Simulation summary

r²SCAN run on ScAgZnAl (space group F-43m), +1% biaxial strain in the (001) plane (remark: without LO-TO splitting) finished: highest zone-center phonon = 248 cm⁻¹